formula  symmetry  system  functional  remark  Seebeck coefficient at 900 K (doping 1e+18 per cm³) [μV/K]  Seebeck coefficient at 900 K (doping 1e+19 per cm³) [μV/K]  Seebeck coefficient at 900 K (doping 1e+20 per cm³) [μV/K]  Seebeck coefficient at 900 K (doping 1e+21 per cm³) [μV/K]
Na$_{3}$Ir(NO$_{2}$)$_{6}$  R-3m, No. 166  mobile electrons  r²SCAN+SOC  The electrons are so heavy that they may hop rather than move in bands, which the calculation assumes  -824  -625  -426  -225